Computed values

MnFePdNi (P4mm), (110) facet, 7.6 Å thick film
functional: SevenNet-0 (machine-learned potential)
surface energy: 1.21 J/m^2

Nb₂HfO₆ (P4₂/mnm), (001) facet, 17.9 Å thick film
functional: r²SCAN
remark: doubtful: the cells may differ in a second way, such as a distortion that only some of them made, so their differences needn't come from the stated change
IP: 4.18 eV